First-principles data

At the r2SCAN meta-GGA level, triclinic Ta4Nb5W2 (No. 2) shows a field gradient Vzz (W) of -4.87 ×10²¹ V/m² and a field gradient's asymmetry (W) of 0.84.
At the r2SCAN meta-GGA level, orthorhombic Y4AuGa3 (No. 25) shows a width of hyperbolic range of 0.00 eV and a mean interband ε2 from 800 to 2500 nm of 33.
According to r2SCAN meta-GGA, Pd2AuAl2 (P4/mbm) has a states at the Fermi level of 0.29 per eV per atom.
At the r2SCAN meta-GGA level, monoclinic Nb2CoAs (No. 11) shows an electrons per atom (filled shells, As 4p) of 3.6 and a band centre from the Fermi level (filled shells, As 4p) of -4.93 eV.
At the r2SCAN+rVV10 shifted to the HSE06 gap level, rhombohedral Li2SnBr6 (No. 148) shows an onset of direct absorption at 1 per μm of 3.21 eV, a calculated onset above band gap of 0.03 eV, an onset of direct absorption at 10 per μm of 3.37 eV, a direct absorption at 589 nm of 0.00 per μm and an efficiency of an ideal solar cell 0.5 μm thick by direct absorption of 2.8 %.
At the r2SCAN meta-GGA level, monoclinic CaEu2ReO6 (No. 14) shows a mean Bader charge (Ca) of 1.55 e, a mean Bader charge (Eu) of 1.81 e, a mean Bader charge (Re) of 2.59 e and a mean Bader charge (O) of -1.29 e.
According to r2SCAN+rVV10, monoclinic Tl2Hg2UI6 (No. 12) has a formation energy of -0.68 eV per atom.
According to r2SCAN meta-GGA, rhombohedral ZrAu4Al3 (No. 166) has a states at Fermi level with spin-orbit coupling of 0.31 per eV per atom.